At the LAK level, cadmium tin sulfide (CdSnS) (space group P3m1) shows an electronic density of states near the Fermi level (within about 0.2 eV) of 0.314 states/eV per atom and an average Fermi velocity of 7.156 10⁵ m/s.
According to DFT (r2SCAN), the Y-Co-Ni-Sn compound Y₄CoNi₃Sn₂ (space group Cm) (biaxially strained by -1.5% in the (010) plane, cell otherwise fixed) has an electronic density of states near the Fermi level (within about 0.2 eV) of 0.637 states/eV per atom, an E(ε) − E(0) of 6.316 meV atom⁻¹ and a ⟨σ_∥⟩ (tension positive) of -3.494 GPa.
According to DFT (LDA), the Ti-Ir compound Ti₈Ir (space group I4/mmm) has an electronic density of states near the Fermi level (within about 0.2 eV) of 1.802 states/eV per atom.
At the r²SCAN+D3(BJ) level, niobium sulfide (NbS) (space group P6̄m2) shows an electronic density of states near the Fermi level (within about 0.2 eV) of 0.586 states/eV per atom and an average Fermi velocity of 5.884 10⁵ m/s.
At the vdW-DF-cx level, NbTi2SSe5 (space group P3m1) (+3% biaxial strain in the (0001) plane) shows an electronic density of states near the Fermi level (within about 0.2 eV) of 0.519 states/eV per atom.
At the r²SCAN+rVV10 level, rubidium gold fluoride (RbAuF₄) (space group P4/mmm) (in the unit cell of CsAuF₄) shows an electronic density of states near the Fermi level (within about 0.2 eV) of 0.156 states/eV per atom.
At the hybrid DFT (HSE06) level, the Y-Sc-Pb compound YSc₂Pb₄ (space group Immm) shows an electronic density of states near the Fermi level (within about 0.2 eV) of 0.431 states/eV per atom.
At the WC level, D03-ordered AlFe₃ (+1% biaxial strain parallel to (111)) shows an electronic density of states near the Fermi level (within about 0.2 eV) of 0.869 states/eV per atom, an average Fermi velocity of 2.583 10⁵ m/s, a DOS spin polarization near E_F of -50.45 % and a maximum local spin moment of 2.345 μB. In experiments on unstrained AlFe3 (D03, Fm-3m), the ordered moment is 1.46 μB (for Fe, Fe1 site).
At the SCAN level, BeBiPSn (space group Cc) shows an electronic density of states near the Fermi level (within about 0.2 eV) of 0.021 states/eV per atom.
According to LDA+SOC, Nb has an electronic density of states near the Fermi level (within about 0.2 eV) of 1.509 states/eV per atom and an average Fermi velocity of 5.653 10⁵ m/s.
At the MVS level, RhLiZnGa (space group Pm) shows an electronic density of states near the Fermi level (within about 0.2 eV) of 0.269 states/eV per atom.
According to GFN1-xTB (tight binding), a 2D form of niobium sulfide (NbS₂) (uniaxial strain ε_yy = -1%, y in-plane and ⊥ shortest lattice vector) has an electronic density of states near the Fermi level (within about 0.2 eV) of 1.152 states/eV per atom, an E(ε) − E(0) of 0.250 meV atom⁻¹ and a 2D uniaxial stress σ (positive in tension) of -0.409 N/m.
At the DFT (LDA) level, Cd8Al (space group I4/mmm) shows an electronic density of states near the Fermi level (within about 0.2 eV) of 0.309 states/eV per atom.
According to DFT (PBEsol), PSb₂Sc₄Si (space group P3̄m1) has an electronic density of states near the Fermi level (within about 0.2 eV) of 0.364 states/eV per atom, a VRH shear modulus G of 36.32 GPa, a Young's modulus (Voigt–Reuss–Hill average) of 94.73 GPa, a C11 of 102.8 GPa, a C12 of 56.17 GPa and a C13 of 72.96 GPa.
According to hybrid DFT (HSE06), strontium nickel ruthenium germanide (SrNiRuGe₂) (space group I4̄m2) (+1.6% biaxial strain parallel to (100)) has an electronic density of states near the Fermi level (within about 0.2 eV) of 0.214 states/eV per atom.
At the r²SCAN+SOC level, L12 PdCu3 (space group Pm-3m) shows an electronic density of states near the Fermi level (within about 0.2 eV) of 0.360 states/eV per atom and an average Fermi velocity of 7.293 10⁵ m/s.
At the DFT (PBEsol) level, cadmium tin telluride (Cd₃SnTe₄) (space group Pm3̄m) shows an electronic density of states near the Fermi level (within about 0.2 eV) of 0.208 states/eV per atom.
According to WC, Mo3Cr2 (space group P4/mmm) has an electronic density of states near the Fermi level (within about 0.2 eV) of 0.654 states/eV per atom.
At the r²SCAN+D3(BJ) level, TiMo2Se6 (space group P3m1) (+5.4% shear strain between [1-100] and [11-20]) shows an electronic density of states near the Fermi level (within about 0.2 eV) of 0.130 states/eV per atom, an E(ε) − E(0) of 10.85 meV atom⁻¹ and a shear stress τ of 3.113 GPa.
At the DFT (r2SCAN) level, the Mg-Sn compound Mg₄Sn₃ (space group Immm) shows an electronic density of states near the Fermi level (within about 0.2 eV) of 0.371 states/eV per atom.
According to vdW-DF-cx, Ti2Rh2In (space group P4/mbm) (on the lattice of Ti2Co2In) has an electronic density of states near the Fermi level (within about 0.2 eV) of 0.633 states/eV per atom.
At the hybrid DFT (HSE06) level, Al₅S₄Si (space group I4/m) (12 GPa) shows an electronic density of states near the Fermi level (within about 0.2 eV) of 0.221 states/eV per atom.
At the vdW-DF3-opt2 level, yttrium rhodium phosphide (YRhP) (space group I4₁md) shows an electronic density of states near the Fermi level (within about 0.2 eV) of 0.472 states/eV per atom.
At the WC level, Pd5CuP (space group P4/mmm) shows an electronic density of states near the Fermi level (within about 0.2 eV) of 0.547 states/eV per atom.
At the r²SCAN+SOC level, the Mo-Mn-Ga compound MoMn₂Ga (space group Fm3̄m) (remark: doubtful) shows an electronic density of states near the Fermi level (within about 0.2 eV) of 0.458 states/eV per atom, a maximum local spin moment of 3.445 μB and a maximum absolute site-resolved orbital moment m_orb of 0.008 μB.
At the DFT (r2SCAN) level, the La-Ni-Cu compound La₂NiCu (space group Fm3̄m) shows an electronic density of states near the Fermi level (within about 0.2 eV) of 0.846 states/eV per atom, an average Fermi velocity of 3.883 10⁵ m/s and a total energy with respect to the P21/m structure of 71.23 meV atom⁻¹.
At the r²SCAN+SOC level, L12 FePd₃ (space group Pm3̄m) shows an electronic density of states near the Fermi level (within about 0.2 eV) of 0.601 states/eV per atom, a maximum local spin moment of 3.504 μB and a maximum absolute site-resolved orbital moment m_orb of 0.061 μB. Experimentally, it has an ordered moment of 2.73 μB (Cu3Au type, for Fe, 300 K, neutron diffraction and magnetization).
According to TASK, niobium manganese gallium carbide (NbMnGaC) (space group P6̄m2) (in the unit cell of VMnGaC) has an electronic density of states near the Fermi level (within about 0.2 eV) of 0.465 states/eV per atom, a DOS spin polarization near E_F of -7.03 % and a maximum local spin moment of 2.367 μB.
At the OFR2 level, Nb2MoCu (space group P4/mmm) shows an electronic density of states near the Fermi level (within about 0.2 eV) of 0.819 states/eV per atom and an average Fermi velocity of 3.403 10⁵ m/s.
According to DFT (PBEsol), TiNbMo5 (space group Fmm2) (-0.5% uniaxial strain along [010]) has an electronic density of states near the Fermi level (within about 0.2 eV) of 0.823 states/eV per atom, an E(ε) − E(0) of 0.336 meV atom⁻¹ and a σ (uniaxial, tension positive) of -1.261 GPa.
According to r²SCAN+rVV10, AsSbY₂ (space group P3m1) has an electronic density of states near the Fermi level (within about 0.2 eV) of 0.137 states/eV per atom.
At the DFT (PBEsol) level, D019 Co₃Mo (space group P6₃/mmc) (-0.5% biaxial strain parallel to (0001)) shows an electronic density of states near the Fermi level (within about 0.2 eV) of 0.842 states/eV per atom, a DOS spin polarization near E_F of 1.47 %, a maximum local spin moment of 0.312 μB, an E(ε) − E(0) of 1.094 meV atom⁻¹ and a ⟨σ_∥⟩ (tension positive) of -3.049 GPa.